First-principles data

Calculations on Ga4Al2O9 [C2/m] with hybrid DFT (HSE06) yield a theoretical electronic band gap of 4.75 eV. Calculations on Hf2TaRu5B2 [P4/mbm] with DFT (r2SCAN) yield a ΔE_f of -0.75 eV atom⁻¹. With DFT (r2SCAN), we obtain for intermetallic BaInBi (11-20) [P3m1] (remark: on (11−20), C next to Ba, O to Ba and In) a r2SCAN energy of CO2 fragments coadsorbed on neighboring sites of 0.06 eV. With RPBE, we obtain for the (010) surface of Y3Ni [Pnma] an adsorption energy of atomic oxygen at the GGA-RPBE level of -3.30 eV. With DFT (r2SCAN), we obtain for intermetallic La2Au6Sn [P-3m1] a theoretical density of 12.85 g/cm^3, an energy relative to competing phases of 32 meV per atom, a cohesive energy per atom of 4.21 eV atom⁻¹ and a N(E_F) of 0.41 per eV per atom. Calculations on Ag2BeSiSe4 [I-4] with the study of doping limits (r2SCAN, against HSE06's band edges) yield an n-type pinning energy below the CBM of 1.15 eV and an E_F − E_V at the p-type doping limit of 0.04 eV. Calculations on Al2GeTe [I-42d] with r2SCANh yield a theoretical electronic band gap of 1.77 eV. With DFT (r2SCAN), we obtain for intermetallic Fe3Co3Sn2 [Pmmm] a volume of 13.4 Å³ per atom.